Computed values

Formula & Space group & Case & Method & Remark & Result \\
\hline
quartz (silicon(IV) oxide) & P3$_{2}$21, trigonal & As$_{Si}$–N$_{O}$, global-minimum configuration found for each charge state & DFT (r2SCAN) & not checked against measurements & algebraically smallest eigenvalue of P$_{ij}$, the elastic dipole tensor, in the 0 charge state (positive if the crystal expands) -1.7 eV; P$_{2}$ (q = 0), elastic dipole tensor eigenvalue with P$_{1}$ ≤ P$_{2}$ ≤ P$_{3}$ (positive for expansion) -0.5 eV; P$_{1}$ in the 0 charge state (elastic dipole principal values ordered P$_{1}$ ≥ P$_{2}$ ≥ P$_{3}$, positive for dilatation of the crystal) 2.7 eV \\
cubic calcium difluoride & - & H$_{i}$–H$_{i}$, global-minimum configuration found for each charge state & hybrid DFT (HSE06) & the pair may not be bound; not checked against measurements & lowest principal elastic dipole moment at charge +2 and E$_{F}$ = E$_{v}$ (positive sign: defect expands the lattice) 5.0 eV; elastic dipole P$_{mid}$ (intermediate eigenvalue, positive for outward expansion of the crystal), charge +2, E$_{F}$ = VBM 6.8 eV; largest eigenvalue of the defect force-dipole tensor at charge +2, with the Fermi level at the valence band edge (positive when the defect expands the lattice) 16.6 eV \\
rocksalt magnesium monoxide & - & Li$_{Mg}$ center, global-minimum configuration found for each charge state & HSEsol & the supercell may bias an open shell's anisotropy; not checked against measurements & algebraically smallest eigenvalue of P$_{ij}$, the elastic dipole tensor, in the 0 charge state (positive if the crystal expands) -0.2 eV; P$_{2}$ (q = 0), elastic dipole tensor eigenvalue with P$_{1}$ ≤ P$_{2}$ ≤ P$_{3}$ (positive for expansion) -0.2 eV; P$_{1}$ in the 0 charge state (elastic dipole principal values ordered P$_{1}$ ≥ P$_{2}$ ≥ P$_{3}$, positive for dilatation of the crystal) 0.5 eV \\
diamond cubic elemental silicon & - & Sb$_{Si}$–V$_{Si}$, lowest-energy state along the hop path & hybrid DFT (HSE06) & a rival form or path lies close; the same calculation in r2SCAN missed its lab check & lowest principal elastic dipole moment at charge -1 and E$_{F}$ = E$_{v}$ (positive sign: defect expands the lattice) -22.5 eV; elastic dipole P$_{mid}$ (intermediate eigenvalue, positive for outward expansion of the crystal), charge -1, E$_{F}$ = VBM 0.3 eV; largest eigenvalue of the defect force-dipole tensor at charge -1, with the Fermi level at the valence band edge (positive when the defect expands the lattice) 0.3 eV \\
monoclinic ZrO2 & P21/c & Cr on Zr's site, in its lowest form at each charge & hybrid DFT (HSE06) & the supercell may bias an open shell's anisotropy; not checked against measurements & lowest principal elastic dipole moment at charge -1 and E$_{F}$ = E$_{v}$ (positive sign: defect expands the lattice) -10.3 eV; elastic dipole P$_{mid}$ (intermediate eigenvalue, positive for outward expansion of the crystal), charge -1, E$_{F}$ = VBM -5.0 eV; largest eigenvalue of the defect force-dipole tensor at charge -1, with the Fermi level at the valence band edge (positive when the defect expands the lattice) 0.5 eV \\
InGaZnO4 & P2/m & Al on Zn's site next to a vacancy of In, with its cations ordered, in its lowest form at each charge & hybrid DFT (HSE06) & not checked against measurements & lowest principal elastic dipole moment at charge -2 and E$_{F}$ = E$_{v}$ (positive sign: defect expands the lattice) -6.9 eV; elastic dipole P$_{mid}$ (intermediate eigenvalue, positive for outward expansion of the crystal), charge -2, E$_{F}$ = VBM -3.9 eV; largest eigenvalue of the defect force-dipole tensor at charge -2, with the Fermi level at the valence band edge (positive when the defect expands the lattice) -3.5 eV \\
4H-SiC & P63mc & B on C's site next to P on Si's site, in its lowest form at each charge & DFT (r2SCAN) & not checked against measurements & algebraically smallest eigenvalue of P$_{ij}$, the elastic dipole tensor, in the 0 charge state (positive if the crystal expands) 3.4 eV; P$_{2}$ (q = 0), elastic dipole tensor eigenvalue with P$_{1}$ ≤ P$_{2}$ ≤ P$_{3}$ (positive for expansion) 3.4 eV; P$_{1}$ in the 0 charge state (elastic dipole principal values ordered P$_{1}$ ≥ P$_{2}$ ≥ P$_{3}$, positive for dilatation of the crystal) 3.7 eV \\
β-Ga2O3 & C2/m & C on O's site next to a vacancy of O, in its lowest form at each charge & DD-r2SCAN & not checked against measurements & algebraically smallest eigenvalue of P$_{ij}$, the elastic dipole tensor, in the 0 charge state (positive if the crystal expands) 10.8 eV; P$_{2}$ (q = 0), elastic dipole tensor eigenvalue with P$_{1}$ ≤ P$_{2}$ ≤ P$_{3}$ (positive for expansion) 11.0 eV; P$_{1}$ in the 0 charge state (elastic dipole principal values ordered P$_{1}$ ≥ P$_{2}$ ≥ P$_{3}$, positive for dilatation of the crystal) 13.9 eV \\
cubic boron nitride & - & B$_{N}$ center, global-minimum configuration found for each charge state & DD-r2SCAN & not checked against measurements & lowest principal elastic dipole moment at charge -1 and E$_{F}$ = E$_{v}$ (positive sign: defect expands the lattice) 7.7 eV; elastic dipole P$_{mid}$ (intermediate eigenvalue, positive for outward expansion of the crystal), charge -1, E$_{F}$ = VBM 14.9 eV; largest eigenvalue of the defect force-dipole tensor at charge -1, with the Fermi level at the valence band edge (positive when the defect expands the lattice) 14.9 eV \\
cubic Y2O3 & Ia-3 & Al on Y's site next to interstitial H, in its lowest form at each charge & DD-r2SCAN & the pair may not be bound; not checked against measurements & lowest principal elastic dipole moment at charge -1 and E$_{F}$ = E$_{v}$ (positive sign: defect expands the lattice) -15.4 eV; elastic dipole P$_{mid}$ (intermediate eigenvalue, positive for outward expansion of the crystal), charge -1, E$_{F}$ = VBM -11.2 eV; largest eigenvalue of the defect force-dipole tensor at charge -1, with the Fermi level at the valence band edge (positive when the defect expands the lattice) -8.7 eV \\
Si2N2O & Cmc21 & interstitial Cl, in the lowest form on its migration path & hybrid DFT (HSE06) & not checked against measurements & lowest principal elastic dipole moment at charge -1 and E$_{F}$ = E$_{v}$ (positive sign: defect expands the lattice) 10.8 eV; elastic dipole P$_{mid}$ (intermediate eigenvalue, positive for outward expansion of the crystal), charge -1, E$_{F}$ = VBM 14.1 eV; largest eigenvalue of the defect force-dipole tensor at charge -1, with the Fermi level at the valence band edge (positive when the defect expands the lattice) 14.7 eV \\
monoclinic hafnium(IV) oxide & - & N$_{O}$–Li$_{i}$, global-minimum configuration found for each charge state & DD-r2SCAN & not checked against measurements & algebraically smallest eigenvalue of P$_{ij}$, the elastic dipole tensor, in the 0 charge state (positive if the crystal expands) -0.2 eV; P$_{2}$ (q = 0), elastic dipole tensor eigenvalue with P$_{1}$ ≤ P$_{2}$ ≤ P$_{3}$ (positive for expansion) 3.6 eV; P$_{1}$ in the 0 charge state (elastic dipole principal values ordered P$_{1}$ ≥ P$_{2}$ ≥ P$_{3}$, positive for dilatation of the crystal) 11.3 eV \\
diamond-cubic germanium & - & Ru$_{Ge}$ center, global-minimum configuration found for each charge state & hybrid DFT (HSE06) & - & lowest principal elastic dipole moment at charge -1 and E$_{F}$ = E$_{v}$ (positive sign: defect expands the lattice) -4.2 eV; elastic dipole P$_{mid}$ (intermediate eigenvalue, positive for outward expansion of the crystal), charge -1, E$_{F}$ = VBM -3.4 eV; largest eigenvalue of the defect force-dipole tensor at charge -1, with the Fermi level at the valence band edge (positive when the defect expands the lattice) 3.4 eV \\
hafnon (hafnium(IV) silicate) & - & Sn$_{Hf}$ center, global-minimum configuration found for each charge state & HSEsol & not checked against measurements & algebraically smallest eigenvalue of P$_{ij}$, the elastic dipole tensor, in the 0 charge state (positive if the crystal expands) -2.9 eV; P$_{2}$ (q = 0), elastic dipole tensor eigenvalue with P$_{1}$ ≤ P$_{2}$ ≤ P$_{3}$ (positive for expansion) -2.9 eV; P$_{1}$ in the 0 charge state (elastic dipole principal values ordered P$_{1}$ ≥ P$_{2}$ ≥ P$_{3}$, positive for dilatation of the crystal) 0.6 eV \\
hcp Ru & P63/mmc & Al on Ru's site next to a vacancy of Ru, in the lowest form on its migration path & DFT (r2SCAN) & a rival form or path lies close; the same calculation in PBEsol missed its lab check & lowest principal value of the force dipole tensor (positive when it dilates the crystal) -8.2 eV; median of the three elastic dipole tensor eigenvalues (positive when the crystal tends to expand) -8.1 eV; largest principal value of the elastic dipole tensor (positive for lattice expansion) -3.9 eV \\
fcc copper & - & Ta$_{Cu}$–V$_{Cu}$, lowest-energy state along the hop path & DFT-PBEsol & a rival form or path lies close; this method missed its lab check & lowest principal value of the force dipole tensor (positive when it dilates the crystal) 0.1 eV; median of the three elastic dipole tensor eigenvalues (positive when the crystal tends to expand) 3.1 eV; largest principal value of the elastic dipole tensor (positive for lattice expansion) 4.4 eV \\
sapphire (aluminum(III) oxide) & - & Mg$_{Al}$–H$_{i}$, global-minimum configuration found for each charge state & hybrid DFT (HSE06) & not checked against measurements & algebraically smallest eigenvalue of P$_{ij}$, the elastic dipole tensor, in the 0 charge state (positive if the crystal expands) 6.0 eV; P$_{2}$ (q = 0), elastic dipole tensor eigenvalue with P$_{1}$ ≤ P$_{2}$ ≤ P$_{3}$ (positive for expansion) 11.7 eV; P$_{1}$ in the 0 charge state (elastic dipole principal values ordered P$_{1}$ ≥ P$_{2}$ ≥ P$_{3}$, positive for dilatation of the crystal) 12.8 eV \\
wurtzite GaN & P63mc & vacancy of Ga, in its lowest form at each charge & DD-r2SCAN & the spin is unsure; not checked against measurements & algebraically smallest eigenvalue of P$_{ij}$, the elastic dipole tensor, in the 0 charge state (positive if the crystal expands) 3.5 eV; P$_{2}$ (q = 0), elastic dipole tensor eigenvalue with P$_{1}$ ≤ P$_{2}$ ≤ P$_{3}$ (positive for expansion) 3.5 eV; P$_{1}$ in the 0 charge state (elastic dipole principal values ordered P$_{1}$ ≥ P$_{2}$ ≥ P$_{3}$, positive for dilatation of the crystal) 3.6 eV \\
zincblende gallium monoarsenide & - & N$_{As}$–V$_{As}$, global-minimum configuration found for each charge state & DD-r2SCAN & - & lowest principal elastic dipole moment at charge -1 and E$_{F}$ = E$_{v}$ (positive sign: defect expands the lattice) -30.2 eV; elastic dipole P$_{mid}$ (intermediate eigenvalue, positive for outward expansion of the crystal), charge -1, E$_{F}$ = VBM -28.5 eV; largest eigenvalue of the defect force-dipole tensor at charge -1, with the Fermi level at the valence band edge (positive when the defect expands the lattice) -13.9 eV \\
A-type lanthanum sesquioxide & - & C$_{O}$–V$_{O}$, lowest-energy state along the hop path & DFT (r2SCAN) & a rival form or path lies close; not checked against measurements & algebraically smallest eigenvalue of P$_{ij}$, the elastic dipole tensor, in the 0 charge state (positive if the crystal expands) 3.2 eV; P$_{2}$ (q = 0), elastic dipole tensor eigenvalue with P$_{1}$ ≤ P$_{2}$ ≤ P$_{3}$ (positive for expansion) 7.1 eV; P$_{1}$ in the 0 charge state (elastic dipole principal values ordered P$_{1}$ ≥ P$_{2}$ ≥ P$_{3}$, positive for dilatation of the crystal) 8.1 eV \\
β-trisilicon tetranitride & P6$_{3}$/m, hexagonal & Y$_{Si}$ center, global-minimum configuration found for each charge state & DFT (r2SCAN) & the supercell may bias an open shell's anisotropy; not checked against measurements & algebraically smallest eigenvalue of P$_{ij}$, the elastic dipole tensor, in the 0 charge state (positive if the crystal expands) 20.9 eV; P$_{2}$ (q = 0), elastic dipole tensor eigenvalue with P$_{1}$ ≤ P$_{2}$ ≤ P$_{3}$ (positive for expansion) 29.5 eV; P$_{1}$ in the 0 charge state (elastic dipole principal values ordered P$_{1}$ ≥ P$_{2}$ ≥ P$_{3}$, positive for dilatation of the crystal) 32.8 eV \\
α-titanium & P6$_{3}$/mmc, hexagonal & Ru$_{Ti}$–V$_{Ti}$, lowest-energy state along the hop path & DFT (r2SCAN) & a rival form or path lies close; the same calculation in PBEsol missed its lab check & lowest principal value of the force dipole tensor (positive when it dilates the crystal) -17.3 eV; median of the three elastic dipole tensor eigenvalues (positive when the crystal tends to expand) -12.9 eV; largest principal value of the elastic dipole tensor (positive for lattice expansion) 1.5 eV \\
bixbyite In2O3 & Ia-3 & N on O's site next to N on O's site, in its lowest form at each charge & hybrid DFT (HSE06) & the supercell may bias an open shell's anisotropy; not checked against measurements & lowest principal elastic dipole moment at charge +2 and E$_{F}$ = E$_{v}$ (positive sign: defect expands the lattice) 3.1 eV; elastic dipole P$_{mid}$ (intermediate eigenvalue, positive for outward expansion of the crystal), charge +2, E$_{F}$ = VBM 7.8 eV; largest eigenvalue of the defect force-dipole tensor at charge +2, with the Fermi level at the valence band edge (positive when the defect expands the lattice) 13.3 eV \\
NiSi2 & Fm-3m & Y on Ni's site & DFT (r2SCAN) & not checked against measurements & lowest principal value of the force dipole tensor (positive when it dilates the crystal) 6.4 eV; median of the three elastic dipole tensor eigenvalues (positive when the crystal tends to expand) 32.2 eV; largest principal value of the elastic dipole tensor (positive for lattice expansion) 32.2 eV \\
alpha-moly disilicide & - & Sb$_{Si}$ center & DFT (r2SCAN) & not checked against measurements & lowest principal value of the force dipole tensor (positive when it dilates the crystal) 12.3 eV; median of the three elastic dipole tensor eigenvalues (positive when the crystal tends to expand) 13.4 eV; largest principal value of the elastic dipole tensor (positive for lattice expansion) 13.4 eV \\
cubic boron monoarsenide & F-43m, cubic & V$_{As}$–H$_{i}$, global-minimum configuration found for each charge state & hybrid DFT (HSE06) & not checked against measurements & lowest principal elastic dipole moment at charge +1 and E$_{F}$ = E$_{v}$ (positive sign: defect expands the lattice) 1.9 eV; elastic dipole P$_{mid}$ (intermediate eigenvalue, positive for outward expansion of the crystal), charge +1, E$_{F}$ = VBM 1.9 eV; largest eigenvalue of the defect force-dipole tensor at charge +1, with the Fermi level at the valence band edge (positive when the defect expands the lattice) 5.8 eV \\
zincblende Si$_{0.5}$Ge$_{0.5}$ & - & H$_{i}$ center, chemically ordered alloy, most stable configuration at every charge state & hybrid DFT (HSE06) & not checked against measurements & lowest principal elastic dipole moment at charge -1 and E$_{F}$ = E$_{v}$ (positive sign: defect expands the lattice) -0.4 eV; elastic dipole P$_{mid}$ (intermediate eigenvalue, positive for outward expansion of the crystal), charge -1, E$_{F}$ = VBM 1.4 eV; largest eigenvalue of the defect force-dipole tensor at charge -1, with the Fermi level at the valence band edge (positive when the defect expands the lattice) 1.4 eV \\
C (carbon) & Fd-3m, cubic & S$_{C}$ center, global-minimum configuration found for each charge state & DD-r2SCAN & - & algebraically smallest eigenvalue of P$_{ij}$, the elastic dipole tensor, in the 0 charge state (positive if the crystal expands) 2.6 eV; P$_{2}$ (q = 0), elastic dipole tensor eigenvalue with P$_{1}$ ≤ P$_{2}$ ≤ P$_{3}$ (positive for expansion) 14.3 eV; P$_{1}$ in the 0 charge state (elastic dipole principal values ordered P$_{1}$ ≥ P$_{2}$ ≥ P$_{3}$, positive for dilatation of the crystal) 56.7 eV \\
w-aluminium nitride & - & Mg$_{Al}$–H$_{i}$, global-minimum configuration found for each charge state & DFT (r2SCAN) & not checked against measurements & algebraically smallest eigenvalue of P$_{ij}$, the elastic dipole tensor, in the 0 charge state (positive if the crystal expands) 6.6 eV; P$_{2}$ (q = 0), elastic dipole tensor eigenvalue with P$_{1}$ ≤ P$_{2}$ ≤ P$_{3}$ (positive for expansion) 9.1 eV; P$_{1}$ in the 0 charge state (elastic dipole principal values ordered P$_{1}$ ≥ P$_{2}$ ≥ P$_{3}$, positive for dilatation of the crystal) 10.8 eV \\
rutile germanium(IV) oxide & - & V$_{O}$ center, global-minimum configuration found for each charge state & DD-r2SCAN & not checked against measurements & algebraically smallest eigenvalue of P$_{ij}$, the elastic dipole tensor, in the 0 charge state (positive if the crystal expands) -6.6 eV; P$_{2}$ (q = 0), elastic dipole tensor eigenvalue with P$_{1}$ ≤ P$_{2}$ ≤ P$_{3}$ (positive for expansion) 4.0 eV; P$_{1}$ in the 0 charge state (elastic dipole principal values ordered P$_{1}$ ≥ P$_{2}$ ≥ P$_{3}$, positive for dilatation of the crystal) 4.4 eV \\
sphalerite (zinc monosulfide) & - & V$_{S}$–V$_{S}$, global-minimum configuration found for each charge state & hybrid DFT (HSE06) & not checked against measurements & lowest principal elastic dipole moment at charge +2 and E$_{F}$ = E$_{v}$ (positive sign: defect expands the lattice) -1.4 eV; elastic dipole P$_{mid}$ (intermediate eigenvalue, positive for outward expansion of the crystal), charge +2, E$_{F}$ = VBM 3.7 eV; largest eigenvalue of the defect force-dipole tensor at charge +2, with the Fermi level at the valence band edge (positive when the defect expands the lattice) 6.1 eV \\
theta-tantalum(III) nitride & P-6m2, hexagonal & O$_{N}$–V$_{N}$, lowest-energy state along the hop path & DFT (r2SCAN) & a rival form or path lies close; a doubtful electronic state; not checked against measurements & lowest principal value of the force dipole tensor (positive when it dilates the crystal) -0.4 eV; median of the three elastic dipole tensor eigenvalues (positive when the crystal tends to expand) -0.4 eV; largest principal value of the elastic dipole tensor (positive for lattice expansion) 3.3 eV \\